DFT results

Ca2Pd4ZnSb3 (space group P-4m2) was studied in DFT (r2SCAN), where its cell parameter a equals 4.492 Å and its cell parameter along the c axis equals 10.64 Å.
The (11-20) surface of CaY3 (space group P-6m2) (7.2 Å film) was studied in DFT (PBEsol), where its electron work function equals 2.87 eV.